Computed values

pristine W(110), ZrCl4 adsorbed on a full inhibitor layer of butanethiol (bound by BuSH → C4H9* + S* + ½ H2; 2.7 per nm²), less one molecule per cell,, 1.48 nm² cell | transition-state theory on rev-vdW-DF2//r2SCAN+rVV10 (remark: not checked against measurements; with estimated vibrations) | Arrhenius activation energy of molecular desorption (250 °C): 2.21 eV | log10 of the rate constant of molecular desorption in s⁻¹ (150 °C): -8.6 | log10 of the rate constant of molecular desorption in s⁻¹ (250 °C): -3.6 | log10 of the rate constant of molecular desorption in s⁻¹ (350 °C): -0.2
TiC (titanium carbide) (Fm$\bar{3}$m, No. 225), ruthenium diffusing by the vacancy mechanism, on Ti's site, paired with a vacancy of Ti | DFT (r2SCAN) (remark: this method missed its lab check; an upper bound; a lower path may be missing) | activation energy of diffusion at a fixed vacancy concentration: 4.50 eV
hcp Ru(0001) / Y-terminated CrB-type YSi(010) junction, listed from the bottom up, matched at 16:6 surface cells, strained by up to 1.4%, each crystal's close-packed rows turned from the last one's by 23° | PBEsol + Landauer transport (remark: the same calculation in r2SCAN missed its lab check on sharp joins of pure metals; an idealized interface) | specific resistance: 3.73 fΩ m² | mean electron reflection probability (incident from the lower Ru): 89.7 % | mean electron reflection probability (incident from the upper YSi): 40.7 % | Landauer conductance per area: 0.1748 ×10¹⁵ S/m²
diamond cubic Si (Fd-3m), Zn on Si's site next to interstitial F, charge 0, spin 1/2, about Cs symmetry, nucleus: Si with 4 Si at 2.35 to 2.36 Å, 3.68 Å from the atom with the most spin | PBEsol on HSE06 geometries (remark: the isotropic part lacks core polarization) | isotropic ²⁹Si hyperfine coupling a: -17.1 MHz | axial ²⁹Si hyperfine coupling b (A∥ = a + 2b): -4.78 MHz
amorphous In-Zn oxide (In:Zn = 1:3), O atom (bonded to 1 In and 2 Zn; 1.75 Å from the defect) at interstitial H (charge +1; as a hydroxyl; nearest metals Zn at 2.5 Å, In at 2.6 Å, Zn at 2.6 Å, Zn at 2.6 Å and Zn at 2.6 Å) | DFT (r2SCAN) (remark: such values missed their lab check; a learned potential made the glass) | quadrupole coupling C_Q of ¹⁷O: 2.95 MHz | field-gradient asymmetry η: 0.54
amorphous gallium-zinc oxide (1:1 Ga:Zn), O atom (bonded to 2 Ga and 1 Zn; to 2 Ga without the defect; 3.07 Å from the defect) at interstitial H (charge -1; as H on metal; nearest metals Zn at 1.6 Å, Ga at 2.6 Å, Zn at 2.6 Å, Zn at 3.0 Å and Ga at 3.1 Å) | DFT (r2SCAN) (remark: such values missed their lab check; a learned potential made the glass; usually not the lowest form at this charge; the sign means little, as η is near 1) | quadrupole coupling C_Q of ¹⁷O: 4.97 MHz | field-gradient asymmetry η: 0.96
OH-terminated amorphous Al$_2$O$_3$ (7.2 OH nm⁻²), reaction O-H* + MoOCl4 → O-MoOCl3* + HCl, 1.11 nm² cell, gas at 10 Pa | transition-state theory on optB88-vdW//r2SCAN+rVV10 (remark: not checked against measurements; one patch of a glass that a learned potential made; other bonds change too; the slab has a lower form) | Arrhenius activation energy of desorption of the gaseous product (250 °C): 0.45 eV | log10 of the rate constant of desorption of the gaseous product in s⁻¹ (250 °C): 10.1
reaction ScCp2Cl(g) + 4 Al(C2H5)3(g) → Al3Sc(s) + AlCl(g) + 2 CpH(g) + 12 C2H4(g) + 5 H2(g) | ωB97M-V with measured sublimation enthalpies and rev-vdW-DF2's formation energy of the solid (remark: this method missed its lab check) | reaction enthalpy at 298 K: 12.94 eV
Ga-doped polar orthorhombic Hf$_{0.5}$Zr$_{0.5}$O$_2$ (Pca2₁) with Ga on 18.8% of cation sites and charge-compensating vacancies on 4.69% of O sites, stress-free, one quasi-random Hf13Zr13Ga6O61 cell, uniform polarization reversal with oxygen crossing the cation planes, through Pbcm | HSE06 on r2SCAN+rVV10 geometries (remark: not checked against measurements) | switching barrier: 186.2 meV per formula unit
gaseous B(CO)⁻, triplet, anion of: carbonylboron | ωB97X-D3(BJ) | B-C distance: 1.459 Å
water-solvated C$_2$H$_3$N, singlet; ligand, in any protonation state: acetonitrile | B3LYP-D4/C-PCM with 12 explicit outer waters | mean number of hydrogen bonds donated to the outer waters: 0.0 | mean number of hydrogen bonds accepted from the outer waters: 1
gaseous AlF2Cl, name: chlorodifluoroaluminium | ωB97X-D3(BJ) | harmonic wavenumber (mode 1 of 6 in ascending order): 185 cm-1 | harmonic wavenumber (mode 2 of 6 in ascending order): 234 cm-1 | harmonic wavenumber (mode 3 of 6 in ascending order): 265 cm-1 | harmonic wavenumber (mode 4 of 6 in ascending order): 517 cm-1 | harmonic wavenumber (mode 5 of 6 in ascending order): 831 cm-1 | harmonic wavenumber (mode 6 of 6 in ascending order): 946 cm-1
decomposition of adsorbed CHCHC to adsorbed CHC and adsorbed CH on Co/Si-terminated CoSi(100) | optB88-vdW//rev-vdW-DF2 (remark: the same calculation in rev-vdW-DF2 missed its lab check) | activation barrier from the adsorbed reactant: 1.74 eV
L12 TaIr$_3$ (Pm$\bar{3}$m, No. 221) | PBEsol + Boltzmann transport with electron-phonon scattering (remark: the same calculation in r2SCAN missed its lab check on Hall coefficients for a constant mean free path) | ordinary weak-field Hall coefficient at 295 K (negative if electron-like): 4.22 ×10⁻¹⁰ m³/C | phonon-limited Hall mobility at 295 K: 54 cm²/(V s)
Ti (titanium) (P6$_3$/mmc, No. 194), edge-character basal-slip ⟨a⟩ dislocation, Burgers vector 1/3⟨11-20⟩, line along ⟨1-100⟩, glide plane (0001), dipole array with cores 25 Å apart | RPBE on PBEsol geometries (remark: not checked against measurements) | line energy (core and elastic parts): 0.695 eV/Å
bond scission in a free RuCl3(OH) molecule to form RuCl3 and OH | B2GP-PLYP-D3(BJ)//ωB97X-D3(BJ) (remark: not checked against measurements) | bond dissociation energy at 0 K: 2.77 eV
gas-phase DEA channel BH$_2$(SiH$_3$) + e⁻ → BH$_2$⁻ + SiH$_3$ | ωB97M-V//ωB97X-D3(BJ) (remark: not checked against measurements; a ground state's spin is unsure) | thermochemical threshold energy at 0 K: 3.45 eV
single gas-phase pair of neutral Be and Se atoms, lowest electronic state found, classical scattering by the repulsive part of the potential, by centre-of-mass energy | scalar-relativistic ωB97M-V (remark: not checked against measurements) | momentum-transfer cross section (at 100 eV): 2.05 Å² | momentum-transfer cross section (at 300 eV): 1.06 Å² | momentum-transfer cross section (at 1000 eV): 0.457 Å² | momentum-transfer cross section (at 3000 eV): 0.174 Å²
Ni substituting for Al at the Σ3 (112)[1$\bar{1}$0] symmetric tilt grain boundary in NiAl with the CsCl structure, one antisite atom per 0.80 nm² | DFT-PBEsol (remark: not checked against measurements) | Rice-Wang change in the work of separation per antisite atom (negative if embrittling) (antisite atom at its most stable site on either fracture surface): 0.38 eV
Br atom loss from gaseous TaBr$_5$ to form TaBr$_4$ | r2SCAN-D4//ωB97X-D3(BJ) (remark: not checked against measurements) | bond dissociation energy at 0 K: 3.00 eV
Si(001)/SiO$_2$/HfO$_2$ structure with lanthanum incorporated in the gate dielectric, O atom (bonded to 2 Si at 1.62 to 1.73 Å with an angle of 153°; 1.7 Å from the defect's centre; at the Si/SiO2 interface at the channel's upper face) at a Si dangling bond (backed by two Si and one O) (charge -1; 0.2 Å into the Si from the Si/SiO2 interface at the channel's upper face) in a stack | r2SCAN ΔSCF on HSE06 geometries (remark: atoms' shifts narrowly missed their lab check; one small model of the interface) | core-level O 1s binding-energy shift (relative to the same atom without the defect): -1.04 eV
Si-terminated IrSi(011) with adsorbed cyclo[CH(SiI$_2$)CHCHCHCH] (axes b < a < c) | RPBE//rev-vdW-DF2 (remark: the same calculation in rev-vdW-DF2 missed its lab check; some starts fell apart, so it may be short-lived) | formation energy (against HI(g), SiH4(g), CH4(g) and H2(g)): 4.21 eV
GaN (P63mc), I2 stacking fault on (0001), under 2% tensile biaxial strain in the plane | LDA on r2SCAN geometries (remark: not checked against measurements) | fault energy: 47.6 mJ/m²
h-boron nitride, complex formed by hydrogen in an interstitial position and a nitrogen vacancy (H$_{\mathrm{i}}$–V$_{\mathrm{N}}$), at the measured lattice, charge +1, spin 1/2, about Cs symmetry | PBEsol on HSE06 geometries (remark: this charge is never the stable one) | net spin on all the B atoms: 0.72 electrons | net spin on all the H atoms: 0.13 electrons | net spin on all the N atoms: 0.15 electrons